Computed values

ωB97X-D3(BJ) predicts that the gas-phase ligand exchange MoO<sub>2</sub>F<sub>2</sub> + (CH<sub>3</sub>)<sub>3</sub>CNH<sub>2</sub> → MoO<sub>2</sub>((CH<sub>3</sub>)<sub>3</sub>CNH)F + HF has a distance between the newly bonded Mo and N atoms in the first product of 1.90 Å, a BO_Mayer(Mo–N) of the new bond in product 1 of 1.06, a first product's Hirshfeld charge on molybdenum of 0.97 e, a new H–F bond length in the second product of 0.93 Å and a Mayer bond order (MBO) of the newly formed H–F bond in the second product of 0.97.
r²SCAN gives interstitial N paired with Mo substituting for Ru in Ru (P6<sub>3</sub>/mmc) (periodic simulation cell of 96 sites) a d(Mo–N) in the lowest-energy structure found of 2.02 Å.
ωB97X-D3(BJ) predicts that the gas-phase protolysis Mo((CH3)3CN)2(N(CH3)2)2 + CH3OH → Mo((CH3)3CN)2(N(CH3)2)(CH3O) + HN(CH3)2 has a reacting Mo-N bond length in reactant 1 of 1.96 Å, a first-reactant Mayer bond order for the Mo–N bond that undergoes reaction of 0.81, a net charge on the Mo atom in reactant 1 by Hirshfeld partitioning of 0.76 e, a second reactant's reacting H–O bond length of 0.96 Å and a Mayer bond index for the H-O bond that reacts in the second reactant of 0.98.
ωB97X-D3(BJ) predicts that the gas-phase ligand exchange MoO2I2 + Al(N(CH3)2)3 → MoO2(N(CH3)2)I + Al(N(CH3)2)2I has a distance between the newly bonded Mo and N atoms in the first product of 1.89 Å, a BO_Mayer(Mo–N) of the new bond in product 1 of 1.06, a first product's Hirshfeld charge on molybdenum of 0.81 e, a new Al–I bond length in the second product of 2.46 Å, a Mayer bond order (MBO) of the newly formed Al–I bond in the second product of 1.13 and a Hirshfeld charge of the aluminum atom in the second product of 0.52 e.
B3LYP-D4/C-PCM gives the second transition state in the aqueous cleavage of the Mo-N bond of MoO2(OH)-NHMoO2OH (a cluster model of the oxidised surface of a nitride of Mo) by H3PO4 (3 further explicit waters, etchant at 1 mol/L, a path on which the metal first binds the new group; at this point: H transfer) a length of the Mo–N bond to the leaving group of 2.210 Å and a magnitude of the imaginary wavenumber of 373 cm⁻¹.